* tetragonal MgF2(101)/CdSb-type ZnAs(001) interface: r2SCAN+rVV10 ideal work of separation (W_sep) 0.291 J m-2, shortest film–substrate distance 2.16 Å, interfacial dipole -0.188 eV
* tetragonal Sn(110)/hexagonal WN(10-10) interface, lattice match 4: r2SCAN+rVV10 ideal work of separation (W_sep) 0.785 J m-2, shortest film–substrate distance 2.38 Å, contact potential difference (CPD) -0.464 eV
* Cmc21 SrBi2Ta2O9(100) on I-4 ZnGa2Se4(100): r2SCAN+rVV10 ideal work of separation (W_sep) 0.790 J m-2, shortest film–substrate distance 1.92 Å, interfacial dipole -0.592 eV
* cubic HfPdSn(110)/zircon-type ZrSiO4(100) interface, lattice match 3: r2SCAN+rVV10 ideal work of separation (W_sep) 1.85 J m-2, shortest film–substrate distance 2.05 Å, interfacial dipole 0.314 eV
* tetragonal CoGa3(001)/rhombohedral Ti8C5(01-12) interface: r2SCAN+rVV10 ideal work of separation (W_sep) 3.09 J m-2, shortest film–substrate distance 1.99 Å, contact potential difference (CPD) 0.455 eV
* cubic ZrRu(110)/cubic TaN(100) interface: r2SCAN+rVV10 ideal work of separation (W_sep) 3.59 J m-2, shortest film–substrate distance 2.39 Å, contact potential difference (CPD) 1.24 eV
* cubic SrSe(100)/rhombohedral Ca2PI(0001) interface, lattice match 2: r2SCAN+rVV10 ideal work of separation (W_sep) 0.196 J m-2, shortest film–substrate distance 3.40 Å, interfacial dipole 0.210 eV
* hexagonal MnAs(10-10)/bcc W(110) interface: r2SCAN+rVV10 ideal work of separation (W_sep) 3.17 J m-2, shortest film–substrate distance 2.50 Å, contact potential difference (CPD) -0.0652 eV